Calculations on GeTe2 (germanium ditelluride) (space group #122) with HSE06 with spin-orbit coupling yield a HSE06 band gap including spin-orbit coupling of 0.70 eV, a VB-edge spin splitting Δ_v from HSE06 of 52 meV, a VBM Rashba splitting coefficient calculated with HSE06 of 0.73 eV Å, a HSE06 VB-edge uniaxial spin fraction of 50 %, an overall single-axis fraction of the VBM spin texture (HSE06) of 50 % and a conduction-band-edge spin splitting calculated with HSE06 of 0.000 meV. When GeTe2 (phase not stated) is measured, the optical gap is 0.7 eV (film, crystallised by annealing at 200 C, 100 nm thick, Tauc plot).